Calculations on cubic MoC [F-43m] with LDA yield a density of states within about 0.2 eV of the Fermi energy of 0.585 states/eV per atom and an average Fermi velocity of 3.873 10⁵ m/s.